LiGaO2 (Pna21), -1% biaxial strain in the (010) plane; mBJ; directionally averaged hole effective mass (harmonic mean): 1.579 m0
Mg5ZnO6 (#12), -1.2% uniaxial strain along [100]; GGA-PBEsol; directionally averaged hole effective mass (harmonic mean): 1.701 m0; strain energy Es: 1.148 meV/atom; σ_uniaxial (tensile > 0): -3.119 GPa
MgCd2Zn3O6 (#8), +3.6% biaxial strain in the (100) plane, other dimensions held; r²SCAN; directionally averaged hole effective mass (harmonic mean): 0.563 m0; average in-plane normal stress (+ tensile, − compressive): 8.591 GPa
GeSi2N4 (#9), -2.25% biaxial strain in the (001) plane; mBJ (remark: doubtful); directionally averaged hole effective mass (harmonic mean): 1.422 m0